Simulation summary

We ran r2SCAN+U on trigonal Ni2 O6 W1 [P-3, #147] and found that its crystallographic density Dx is 6.10 g/cm3 and its E_compound − E_competing phases is 89 meV atom⁻¹. When monoclinic La1 Mg1 N3 Ti1 [C2/c, #15] is calculated with r²SCAN, the crystallographic density Dx is 5.45 g/cm3, the E_compound − E_competing phases is 8 meV atom⁻¹ and the cohesive energy Ec is 5.66 eV atom⁻¹. When orthorhombic perovskite RbNbO3 is calculated with r²SCAN, the crystallographic density Dx is 5.45 g/cm3, the E_compound − E_competing phases is 28 meV atom⁻¹ and the cohesive energy Ec is 5.84 eV atom⁻¹. We ran r2SCAN+U+rVV10 on monoclinic F4 Ga1 Nb1 O2 [Pc, #7] (without spin polarization) and found that its crystallographic density Dx is 4.43 g/cm3. We ran r²SCAN on orthorhombic Cr1 Mo1 Pt1 Rh5 [Amm2, #38] and found that its crystallographic density Dx is 12.72 g/cm3, its cohesive energy Ec is 5.46 eV atom⁻¹ and its density of states at the Fermi energy is 1.044 per eV per atom. When orthorhombic Ge1 Pd1 S3 [Pbam, #55] is calculated with rev-vdW-DF2, the crystallographic density Dx is 4.15 g/cm3 and the E_compound − E_competing phases is 7 meV atom⁻¹. In experiments on Ge1 Pd1 S3 (monoclinic), the density is 4.298 g/cm³ (X-ray density). We ran r²SCAN on monoclinic Mo1 O6 Pd1 Ru1 [C2/c, #15] and found that its crystallographic density Dx is 5.67 g/cm3, its E_compound − E_competing phases is 121 meV atom⁻¹ and its cohesive energy Ec is 5.00 eV atom⁻¹. We ran r²SCAN on orthorhombic Cu1 Hf1 O5 V1 [Pnma, #62] and found that its crystallographic density Dx is 5.95 g/cm3, its E_compound − E_competing phases is 75 meV atom⁻¹ and its cohesive energy Ec is 6.20 eV atom⁻¹.